DFT results

r²SCAN+rVV10 gives amorphous Zr58Si23Ti19 oxide (remark: a learned potential made the glass; this method failed its lab check; its conductivities tend to be low) a Allen-Feldman thermal conductivity (600 K) of 1.08 W/(m K).